First-principles data

ZrCo2P2 in I4/mmm by r²SCAN (remark: doubtful: it includes the strain energy of another functional's geometry) -> formation energy -0.93 eV/atom
La2Pt2SbP in P3m1 by SOGGA (remark: doubtful: it includes the strain energy of another functional's geometry) -> formation energy -1.20 eV/atom
Al1 Cu1 Fe1 Ti1 in F4̄3m, #216 by PET-OMat-S (machine-learned potential) -> formation energy -0.30 eV/atom
Cl6 Li1 Ti1 Tl2 in R3̄, #148 by GGA-PBEsol -> formation energy -1.45 eV/atom